Simulation summary

B on Ga's site next to P on N's site in wurtzite GaN [P63mc] (charge +1, spin 1/2, about Cs symmetry, nucleus: Ga with 4 N at 1.95 to 2.09 Å, 3.1 Å from the atom with the most spin) was studied in r2SCAN on HSE06 geometries (remark: this charge is never the stable one; the isotropic part lacks core polarization; in a test radical the isotropic part was over 25% off the all-electron value), where its ⁶⁹Ga isotropic hyperfine coupling equals -26.3 MHz and its b(⁶⁹Ga) (axial hf term, A∥ = a + 2b) equals 1.59 MHz.